Computed values

MnFeSi2N4 in Pc; r2SCAN; mean atomic volume 10.5 Å^3/atom